Computed values

Crystal & System & Theory & Shortest bond length from Ga to the ligand's ring N [Å] & Longest bond length from Ga to the ligand's ring N [Å] & Bond length from Ga to hydroxide [Å] & Shortest bond length from Ga to water [Å] & Longest bond length from Ga to water [Å] \\
\hline
[Ga(C$_2$H$_3$N$_3$)$_2$(OH)(H$_2$O)$_3$]²⁺(aq) & octahedral, singlet, ligand bound by 2 ring N, protonated at ring N ×2; ligand, in any protonation state: 1,2,4-triazole & B3LYP-D4/C-PCM with no outer waters & 2.047 & 2.052 & 1.857 & 2.076 & 2.097 \\